First-principles data

ordered Rb₀.₇₅Na₀.₂₅LiO (Pm) | GGA-PBEsol (remark: doubtful: the cell and its end members may not have kept one structure) | ΔH_mix relative to RbLiO (Pnma) and NaLiO (Pnma) 31.75 meV per atom